Calculated properties

| compound | symmetry | case | theory | remark | result |
|---|---|---|---|---|---|
| ZrSiO4 | I41/amd | P on Si's site next to P on Si's site, charge +1, spin 1/2, about Cs symmetry, nucleus: Zr with 8 O at 2.18 to 2.37 Å, with the most spin | DD-PBE0 on HSE06 geometries | not checked against measurements; this charge is never the stable one | quadrupole coupling eQVzz/h of ⁹¹Zr -65.6 MHz |
| antipolar o-ZrO2 (Pbca) with 6.25% La cation substitution compensated by 1.56% vacancies on the O sublattice | - | lattice-matched to the polar phase's (111) plane under +2% biaxial strain, own minimum-energy orientation, cation disorder from a single Zr30La2O63 SQS | DFT (PBEsol) | not checked against measurements | energy relative to the polar Pca21 film -3.3 meV per formula unit |
| rhombohedral perovskite lanthanum aluminate | - | Fe replacing Al (Fe_Al), total magnetic moment 4 μB for q = +1 and 5 μB for q = 0 | DD-r2SCAN | such values missed their lab check | vertical emission energy if radiative (electron capture at charge +1) 3.75 eV; vertical photoionization energy (electron release from charge 0) 6.11 eV; vertical emission energy if radiative (hole capture at charge 0) 0.14 eV; vertical photoionization energy (hole release from charge +1) 2.50 eV |
| zinc oxide (ZnO) | - | Al-Ag pair (Al_Zn–Ag_Zn), charge 0, atom: Al with 4 O at 1.74 to 1.80 Å, part of the defect | HSE06 ΔSCF on r2SCAN geometries | such values missed their lab check, which had only other elements | core-level Al 2p binding-energy shift (relative to Al on Zn's site at charge +1) -0.58 eV |
| silicon (space group Fd-3m) substitutionally doped with zinc to 3.9×10²⁰ atoms/cm³ (0.781 atomic percent) | - | periodic dopants in charge state q = 0, undoped lattice parameters from r2SCAN, w/o SOC | TASK on r2SCAN geometries | not checked against measurements; its carriers are neither clearly free nor bound | magnetic moment per dopant 0.17 μB; magnetic moment on Zn 0.02 μB; magnetic moment on Zn's neighbors 0.03 μB |
| single Ge atom adsorbed on clean NiAl(110) | - | - | RPBE | the same calculation in r2SCAN+rVV10 missed its lab check on barriers | hopping diffusion barrier in the easiest direction 0.332 eV; hopping diffusion barrier in the second easiest direction 0.510 eV |
| amorphous indium-gallium oxide (1:2 In:Ga) | - | O atom (bonded to 1 In and 2 Ga; 2.43 Å from the defect) at an O vacancy holding one H (charge +1; as H on metal; the missing O was bonded to 2 In and 2 Ga; nearest metals Ga at 1.9 Å, In at 2.1 Å, In at 2.3 Å, Ga at 2.5 Å and Ga at 3.7 Å) | DFT (r2SCAN) | such values missed their lab check; a learned potential made the glass; the structure isn't a minimum in HSE06 | quadrupole coupling C_Q of ¹⁷O 5.17 MHz; field-gradient asymmetry η 0.37 |
| a-Zr2Al2O7 | - | one triplet O2 molecule, most stable site in a single supercell, center 2.23 Å from the nearest unperturbed host atom, shortest guest–host distance d(O–O) = 2.29 Å | PBE0-D3(BJ) on r2SCAN+rVV10 geometries | not checked against measurements; a learned potential made the glass; bonds of the glass change; the search can miss sites where the gas takes an electron or reacts | solution energy (from the free gas, negative if bound) 1.27 eV |